First-principles data

CoAuRuAl in Pmmm, No. 47, at 9 GPa
functional: DFT-LDA
net magnetic moment μ: 0.47 μB/atom

Mo₃ReS₈ in Pmm2, No. 25, (010) plane strained biaxially by -1.6%
functional: r2SCAN+D3(BJ)
longest Re–X distance (X = first-shell neighbor): 2.397 Å
relative change in the (010) interplanar spacing: 0.835 %

Ru4GeSi3 in Pm
functional: SevenNet-l3i5 (machine-learned potential)
formation energy: -0.51 eV/atom

HfNb₂MoN₄ in P2/m, No. 10
functional: GGA-PBEsol
smallest first-neighbour distance of niobium: 2.211 Å
longest Nb–X distance (X = first-shell neighbor): 2.226 Å